Computed values

Ba2Zn2ClF7 (space group P21/m), (100) surface
functional: DFT-r2SCAN
surface energy per unit area: 0.41 J/m²

C1 O1 Re3 (space group P$\bar{3}$m1, trigonal)
functional: r2SCAN, with independent particles
imaginary part of the film's refractive index at 365 nm: 2.04
refractive index n of the film at 365 nm: 3.75

S2 Tl1 Y1 (space group R$\bar{3}$m, rhombohedral), carriers: holes
functional: PBEsol, with HSE06's band energies
ρ$_{acoustic}$/ρ$_{total}$ for holes, to the nearest 5%: 0.00 %
m*$_{DOS}$,h (HSE06 bands): 0.39 m_0

CuB3SeS3 (space group C2/m), (010) surface
functional: DFT-r2SCAN
surface energy per unit area: 0.69 J/m²